First-principles data

formula  symmetry  system  functional  volume [Å³ per atom]
Sc2InYN4  P2/m  -  PET-OMat-S (machine-learned potential)  12.7
rock-salt BaO  Fm-3m  -  rigid-ion Morse (force field)  20.8
orthorhombic Al2 Co1 Nb1 Ni2  Amm2  -  PBEsol  12.5
monoclinic Au5 In3 O4  C2/m  5 GPa  MACE-MPA-0 (machine-learned potential)  17.9